r2SCAN run on Ga2PN in P3m1 finished: D(E) averaged from about 0.2 eV below to about 0.2 eV above EF = 0.062 states/eV per atom
r2SCAN run on WMoIrAl in F-43m finished: D(E) averaged from about 0.2 eV below to about 0.2 eV above EF = 0.229 states/eV per atom, average Fermi velocity = 4.545 10⁵ m/s
r2SCAN+SOC run on InBiO2 in P63/mmc, -2.4% biaxial strain parallel to (11-20) finished: D(E) averaged from about 0.2 eV below to about 0.2 eV above EF = 0.156 states/eV per atom, ⟨σ∥⟩ (tension positive) = -5.754 GPa
LDA run on ScHfS in P4/nmm finished: D(E) averaged from about 0.2 eV below to about 0.2 eV above EF = 0.755 states/eV per atom
HSE06 run on TiN in P63/mmc, input structure: wurtzite (B4) finished: D(E) averaged from about 0.2 eV below to about 0.2 eV above EF = 0.389 states/eV per atom, average Fermi velocity = 6.041 10⁵ m/s
optB86b-vdW run on FeCu2Ga4 in I4/mmm finished: D(E) averaged from about 0.2 eV below to about 0.2 eV above EF = 0.463 states/eV per atom
MS-PBEl run on TiRh2Zn in P4/mmm finished: D(E) averaged from about 0.2 eV below to about 0.2 eV above EF = 0.267 states/eV per atom, average Fermi velocity = 2.935 10⁵ m/s
LDA run on Hf2TaWC4 in I4/mmm finished: D(E) averaged from about 0.2 eV below to about 0.2 eV above EF = 0.286 states/eV per atom
HSEsol run on YNiGa in P-6m2 finished: D(E) averaged from about 0.2 eV below to about 0.2 eV above EF = 0.566 states/eV per atom, average Fermi velocity = 5.942 10⁵ m/s
HSE06 run on Ni5PTe2 in I4/mmm finished: D(E) averaged from about 0.2 eV below to about 0.2 eV above EF = 0.364 states/eV per atom
r2SCAN run on BaPdSn in P63/mmc, on the lattice of BaCuSn finished: D(E) averaged from about 0.2 eV below to about 0.2 eV above EF = 0.946 states/eV per atom
LDA run on Ta4WMo in P4/mmm finished: D(E) averaged from about 0.2 eV below to about 0.2 eV above EF = 0.970 states/eV per atom